DFT results

r²SCAN+SOC predicts that a neutral Pd-on-Sb antisite defect (PdSb) (site 2 of 3) in tetragonal Sr2CaPd3Sb4 (space group #115) (30-atom host supercell) has a D(E) averaged from about 0.4 eV below to about 0.4 eV above E_F of 0.426 states/eV per atom.
rMS-RPBEl predicts that a neutral Zn vacancy in Mg4Rh5Zn (space group P4/mmm) (40-atom cell) has a D(E) averaged from about 0.4 eV below to about 0.4 eV above E_F of 0.815 states/eV per atom.